Within r2SCAN+rVV10, Sn(HF2)F3 (space group C2/c) is found to have an electric field gradient V_zz at Sn of -24.3 ×10²¹ V/m², an asymmetry parameter η of the Sn EFG tensor of 0.48, an electric field gradient V_zz at H of 0.85 ×10²¹ V/m², an asymmetry parameter η of the H EFG tensor of 0.30, a H quadrupolar coupling constant C_Q (absolute value) of 0.059 MHz and a highest H NQR frequency of 0.049 MHz.
Within r2SCAN+U, Ba3CeCr2O9 (space group No. 5) is found to have an electric field gradient V_zz at Cr of -5.01 ×10²¹ V/m², an asymmetry parameter η of the Cr EFG tensor of 0.59, a Cr quadrupolar coupling constant C_Q (absolute value) of 18.2 MHz and a highest Cr NQR frequency of 9.60 MHz.
Within r²SCAN, Au2InSb (space group No. 6) is found to have an electric field gradient V_zz at In of -5.51 ×10²¹ V/m², an asymmetry parameter η of the In EFG tensor of 0.14, an In quadrupolar coupling constant C_Q (absolute value) of 103 MHz, a highest In NQR frequency of 17.1 MHz, an electric field gradient V_zz at Sb of -1.28 ×10²¹ V/m² and an asymmetry parameter η of the Sb EFG tensor of 0.67.
Within r2SCAN+rVV10, Rb4RhAsCl12 (space group No. 123) is found to have an electric field gradient V_zz at As of -0.10 ×10²¹ V/m², an asymmetry parameter η of the As EFG tensor of 0.00, an As quadrupolar coupling constant C_Q (absolute value) of 0.717 MHz and a highest As NQR frequency of 0.359 MHz.
Within r²SCAN, Pd2Pt5Sb (space group Pbam) is found to have an electric field gradient V_zz at Pd of -4.74 ×10²¹ V/m², an asymmetry parameter η of the Pd EFG tensor of 0.18, a Pd quadrupolar coupling constant C_Q (absolute value) of 75.6 MHz, a highest Pd NQR frequency of 22.5 MHz, an electric field gradient V_zz at Sb of -5.38 ×10²¹ V/m² and an asymmetry parameter η of the Sb EFG tensor of 0.66.
CaCuAl2 (space group No. 63) was studied in r²SCAN, where its electric field gradient V_zz at Ca equals -2.48 ×10²¹ V/m², its asymmetry parameter η of the Ca EFG tensor equals 0.95, its Ca quadrupolar coupling constant C_Q (absolute value) equals 2.44 MHz, its highest Ca NQR frequency equals 0.473 MHz, its electric field gradient V_zz at Cu equals -1.45 ×10²¹ V/m² and its asymmetry parameter η of the Cu EFG tensor equals 0.53.
EuPdSi3 (space group I4mm) was studied in r²SCAN, where its electric field gradient V_zz at Eu equals 2.96 ×10²¹ V/m², its asymmetry parameter η of the Eu EFG tensor equals 0.08, its Eu quadrupolar coupling constant C_Q (absolute value) equals 64.7 MHz, its highest Eu NQR frequency equals 19.4 MHz, its electric field gradient V_zz at Pd equals -2.08 ×10²¹ V/m² and its asymmetry parameter η of the Pd EFG tensor equals 0.03.
Within r²SCAN, Rb3Gd(PO4)2 (space group No. 164) is found to have an electric field gradient V_zz at Gd of 4.64 ×10²¹ V/m², an asymmetry parameter η of the Gd EFG tensor of 0.00, a Gd quadrupolar coupling constant C_Q (absolute value) of 143 MHz, a highest Gd NQR frequency of 71.3 MHz, an electric field gradient V_zz at P of -2.61 ×10²¹ V/m² and an asymmetry parameter η of the P EFG tensor of 0.00.
Nb4ZnSnC2 (space group No. 187) was studied in r²SCAN, where its electric field gradient V_zz at C equals 0.07 ×10²¹ V/m² and its asymmetry parameter η of the C EFG tensor equals 0.00.
Y6As5Se (space group No. 12) was studied in r²SCAN, where its electric field gradient V_zz at Se equals 0.13 ×10²¹ V/m² and its asymmetry parameter η of the Se EFG tensor equals 0.30.
Sn4SbAsSe2 (space group No. 10) was studied in r2SCAN+rVV10, where its electric field gradient V_zz at Sb equals -4.02 ×10²¹ V/m², its asymmetry parameter η of the Sb EFG tensor equals 0.84, its Sb quadrupolar coupling constant C_Q (absolute value) equals 52.8 MHz, its highest Sb NQR frequency equals 14.3 MHz, its electric field gradient V_zz at As equals 3.37 ×10²¹ V/m² and its asymmetry parameter η of the As EFG tensor equals 0.36.
Within r²SCAN, YbCuAl (space group No. 189) is found to have an electric field gradient V_zz at Al of -0.40 ×10²¹ V/m², an asymmetry parameter η of the Al EFG tensor of 0.70, an Al quadrupolar coupling constant C_Q (absolute value) of 1.43 MHz and a highest Al NQR frequency of 0.397 MHz.
Within r²SCAN, ScHfZr14 (space group No. 38) is found to have an electric field gradient V_zz at Sc of -1.04 ×10²¹ V/m², an asymmetry parameter η of the Sc EFG tensor of 0.16, a Sc quadrupolar coupling constant C_Q (absolute value) of 5.54 MHz, a highest Sc NQR frequency of 1.18 MHz, an electric field gradient V_zz at Hf of 5.56 ×10²¹ V/m² and an asymmetry parameter η of the Hf EFG tensor of 0.09.
Within r2SCAN+U, Ba5Co4MnO14 (space group No. 4) is found to have an electric field gradient V_zz at Mn of -1.66 ×10²¹ V/m², an asymmetry parameter η of the Mn EFG tensor of 0.12, a Mn quadrupolar coupling constant C_Q (absolute value) of 13.2 MHz and a highest Mn NQR frequency of 3.96 MHz.
Within r²SCAN, La4InSnN (space group No. 63) is found to have an electric field gradient V_zz at N of 3.63 ×10²¹ V/m², an asymmetry parameter η of the N EFG tensor of 0.03, a N quadrupolar coupling constant C_Q (absolute value) of 1.79 MHz and a highest N NQR frequency of 1.36 MHz.
Hg2ZnBr6 (space group No. 15) was studied in r2SCAN+rVV10, where its electric field gradient V_zz at Zn equals -4.62 ×10²¹ V/m², its asymmetry parameter η of the Zn EFG tensor equals 0.44, its Zn quadrupolar coupling constant C_Q (absolute value) equals 13.6 MHz and its highest Zn NQR frequency equals 3.95 MHz.